compound	space group	theory	result
YIrC	P4/mmm	DFT (LDA)	magnetization M 0.00 μ_B/atom
tetragonal HLiPd	P4/mmm, no. 123	DFT (r2SCAN)	mass density 6.33 g/cm³; decomposition energy (negative if stable) -6 meV per atom; atomisation energy per atom 3.09 eV per atom; N(EF) 0.17 per eV per atom
hexagonal AlGaLa	P-6m2, no. 187	DFT (r2SCAN)	phonon-limited resistivity at room temperature along the most conductive direction (r2SCAN) 35.95 uOhm cm; r2SCAN electrical resistivity anisotropy ratio (max/min) 1.81; Ziman resistivity ρe-ph at T = 77 K 7.72 uOhm cm; phonon-limited temperature coefficient of resistivity α (r2SCAN, 300 K) 0.354 % per K; electron transport lifetime τtr at room temperature (Drude model, r2SCAN) 8.1 fs; plasma energy ħω_p (r2SCAN) 3.78 eV
Pb2MoO5	C2/m	DFT (r2SCAN)	electron density-of-states effective mass 1.25 mₑ; electron effective mass in the lightest direction 0.69 mₑ; electron effective mass in the heaviest direction 1.78 mₑ; interband spacing to the next-higher band at the electron band edge 0.33 eV; valence-band DOS effective mass 4.30 mₑ; smallest principal effective mass of holes 1.37 mₑ